DFT results

HSE12s run on NbMoAg2Al4 (P-4m2) finished: mean atomic volume = 16.0 Å^3/atom